Compound; Symmetry; Method; Result
InMgAsTe; R3m, No. 160; DFT (r2SCAN); "density 4.59 g/cm³; energy above competing phases 54 meV/atom; cohesive energy 2.98 eV/atom"
ordered Fe₃Sb₁.₅As₀.₅; P6₃/m, No. 176; DFT (r2SCAN); "density 7.39 g/cm³; energy above competing phases 121 meV/atom; cohesive energy 3.76 eV/atom; states at Fermi level 0.58 per eV per atom"